{"formula": "Pd3Se2", "sg": "R32", "xc": "PBEsol", "resistivity–mean free path product in the basal plane [10⁻¹⁶ Ω m²]": 21.62, "ρλ along the c-axis [10⁻¹⁶ Ω m²]": 21.88, "Poisson's ratio (Hill)": 0.355, "longitudinal wave velocity of the polycrystalline aggregate [km/s]": 4.230, "aggregate shear-wave velocity VS [km/s]": 2.004, "elastic-constant Debye temperature TD [K]": 254.6}